compound & space group & functional & heat of formation [eV atom⁻¹] \\
\hline
InNiSb & F-43m & DFT (LDA) & -0.11 \\
Sc5ZrAu4 & P4/mmm & SevenNet-l3i5 (machine-learned potential) & -0.65 \\
tetragonal Sr2Au2Sb & P4/mbm & DFT (LDA) & -0.80 \\
tetragonal K2ZrCl4Br2 & I4/m & DFT-r2SCAN & -2.15 \\